a free-standing (010) film of 2 cation layers cut from polar orthorhombic (Pca21) HfO2, polar axis c, bare
functional: r2SCAN+rVV10
remark: not checked against measurements; the k-mesh can miss a band edge
mean ionization potential (IP) of the top and bottom surfaces: 7.53 eV
χ (mean of both faces): 3.50 eV
computed bandgap (counting any surface states): 4.02 eV

a free-standing (100) film of 6 cation layers cut from monoclinic (P21/c) Hf0.5Zr0.5O2, Hf and Zr in alternate planes, with 1 × (O replaced by 2 Cl) on each face per 27 Å² cell
functional: r2SCAN+rVV10
remark: not checked against measurements; the k-mesh can miss a band edge
mean ionization potential (IP) of the top and bottom surfaces: 8.01 eV
χ (mean of both faces): 4.68 eV
computed bandgap (counting any surface states): 3.33 eV

Pca2_1 ZrO2 (111) slab in vacuum (5 cation layers), polar axis: c, cell: 1x2 (92 Å²), positive face: F⁻ added, negative face: F replaces O, 1 of each per cell
functional: r2SCAN+rVV10
remark: not checked against measurements; the k-mesh can miss a band edge
ionization energy at the positive polar face: 6.57 eV
ionization energy of the negative polar surface: 7.10 eV
electron affinity (positive polarization face): 2.97 eV
EA (negative polar face): 3.49 eV
computed bandgap (counting any surface states): 3.60 eV